A surface Zr atom (bonded to 7 O, and to N of the adsorbate; 1.4 Å below the adsorbate-free surface's top heavy atom) beside the adsorbed product of the step O-H* + Ta(NMe2)5 → O-Ta(NMe2)4* + HNMe2 on hydroxylated monoclinic ZrO2(001), with 7.5 bridging OH per nm² (coverage 0.93 per nm²) was studied in r²SCAN ΔSCF on r²SCAN+rVV10 geometries (remark: its lab check passed, but had no case like this; the product may have lower forms; less sure for a transition metal in a compound), where its XPS chemical shift of Zr 3d5/2 from the substrate component equals 0.00 eV, its Zr 3d5/2 BE shift from the substrate line (initial-state part only) equals 0.12 eV and its final-state term of ΔEB(Zr 3d5/2) relative to the substrate peak equals -0.12 eV.